First-principles data

GeSc2Se2Te2 in #5 by PET-OMat-S (machine-learned potential) → mean atomic volume 27.1 Å^3/atom
monoclinic AlNbO4, uniaxial [001] strain of -0.5% by PBEsol (remark: doubtful) → CBM effective mass 1.30 m₀